DFT results

crystal & space group & method & remark & mixing enthalpy with respect to Cmmm BaCu₂O₃ and Cmmm CdCu₂O₃ [meV/atom] \\
\hline
BaCdCu₄O₆ & C2/m & BLYP & doubtful: the cell and its end members may not have kept one structure & 32.94 \\